Simulation summary

We ran r²SCAN on Al4Si4C7 (No. 166) and found that its net magnetic moment is 0.00 μB per atom.

When eakerite (Ca2Al2SnSi6O18(OH)2·2H2O) is calculated with r²SCAN, the net magnetic moment is 0.00 μB per atom.

When Sc2Ca3S5 (No. 194) is calculated with r2SCAN+rVV10, the net magnetic moment is 0.00 μB per atom.

We ran r²SCAN on YKTe2 (No. 166) and found that its net magnetic moment is 0.00 μB per atom.

When CdGeTe2 (No. 156) is calculated with r2SCAN+rVV10, the net magnetic moment is 0.00 μB per atom.

When VNbLi2S4 (No. 51) is calculated with r2SCAN+rVV10, the net magnetic moment is 0.00 μB per atom.

We ran r2SCAN+rVV10 on TlLiSe (No. 156) and found that its net magnetic moment is 0.00 μB per atom.

When Ag2MgSiS4 (I-4) is calculated with HSE06+D3, the net magnetic moment is 0.00 μB per atom.

We ran r²SCAN on ScVB3 (Cmcm) and found that its net magnetic moment is 0.00 μB per atom.

We ran r2SCAN+U on Fe2OF3 (No. 38) and found that its net magnetic moment is 0.17 μB per atom.

When InCs3Sb2 (No. 12) is calculated with r2SCAN+rVV10, the net magnetic moment is 0.00 μB per atom.

When VPbTl2O4 (No. 11) is calculated with r2SCAN+U (remark: the magnetic order is undecided), the net magnetic moment is 0.12 μB per atom.